Computed values

a-InGaZnO4 obtained at a quenching rate of 3 K ps⁻¹, O atom (bonded to 2 Ga and 1 Zn; 3.57 Å from the defect) at an O vacancy (charge 0; the missing O was bonded to 1 In, 1 Ga and 1 Zn; nearest metals Ga at 1.5 Å, Zn at 1.8 Å, In at 1.8 Å, In at 3.4 Å and Zn at 3.4 Å); r2SCAN (remark: not checked against measurements; a learned potential made the glass; with the core hole its sign may differ); initial-state ΔBE(O 1s) vs. the O mean in the defect-free film -0.37 eV; O 1s BE shift (initial state only, same atom, defective minus pristine) -0.06 eV